DFT results

Calculations on the VCu2 (110) surface [I4/mmm, tetragonal] (thickness t = 8.8 Å) with HISS yield a calculated electronic band gap of 0.00 eV.

Calculations on the Pt2NiAg (110) surface [P4/mmm, tetragonal] (thickness t = 5.8 Å) with EAM (force field) yield a surface formation energy of 2.03 J/m².

Calculations on IrNi3Pd2 [Amm2, orthorhombic] with GGA-PBEsol yield an average volume per atom of 12.7 A^3/atom.

With WC, we obtain for BaCaTi2O6 [P4mm, tetragonal] a calculated electronic band gap of 1.78 eV.

With DFT-LDA, we obtain for a sheet of Bi2Se2Te (remark: doubtful) an ionization potential of 5.57 eV.

With MACE-MPA-0 (machine-learned potential), we obtain for the CaAg2Ga (100) surface [Pnma, orthorhombic] (thickness t = 3.9 Å) a surface formation energy of 0.73 J/m².

Calculations on a neutral missing Ba atom in BaSrBiF2 [I4mm, tetragonal] (25-atom supercell) with GGA-PBEsol yield an average nearest-neighbor outward relaxation at the defect site of 0.104 Å and a largest displacement magnitude among host-lattice atoms of 0.434 Å.

Calculations on a neutral Co vacancy in CoSi4 [P3121] (30-atom cell) with r²SCAN yield an average nearest-neighbor outward relaxation at the defect site of -0.058 Å and a largest displacement magnitude among host-lattice atoms of 0.465 Å.

Calculations on Zr2AlSi2 [Immm, orthorhombic] with rev-vdW-DF2 yield a density of electronic states g(E) within roughly 0.2 eV on either side of the Fermi level of 0.441 states/eV per atom.

Calculations on MgIr2In [Fm-3m] with r²SCAN yield an average volume per atom of 15.7 A^3/atom.

With HSE, we obtain for the neutral Te self-interstitial in MgCd4Zn2Te7 [Imm2, orthorhombic] (28-atom supercell) a largest displacement magnitude among host-lattice atoms of 1.458 Å.

With TM, we obtain for a neutral Ag vacancy in Mg5AgZn2 [Fmmm] (32-atom cell, from the pure elements) (remark: doubtful: it includes the strain energy of another functional's geometry) a ΔEf of 0.97 eV.

Calculations on the V2PdAgS4 (11-20) surface [P-3m1, trigonal] (thickness t = 7.8 Å) with r²SCAN (remark: doubtful) yield a nearest-neighbor distance averaged over all atoms of 2.313 Å, a vertical distance between the film's topmost and bottommost nuclei of 6.749 Å and a min. internuclear distance of 2.269 Å.

With SevenNet-l3i5 (machine-learned potential), we obtain for the BaPdSn (001) surface [P213, cubic] (thickness t = 10.6 Å) a surface formation energy of 0.41 J/m².

Calculations on Ti6C3O2 [C2/m, monoclinic] with GGA-PBEsol yield a density of electronic states g(E) within roughly 0.4 eV on either side of the Fermi level of 0.360 states/eV per atom.

Calculations on FePd2Ni7 [P2/m, monoclinic] with HSE yield a density of electronic states g(E) within roughly 0.4 eV on either side of the Fermi level of 0.321 states/eV per atom, a spin polarisation in the vicinity of the Fermi level of -35.13 % and a maximum spin magnetic moment on a single atom of 3.421 μ_B.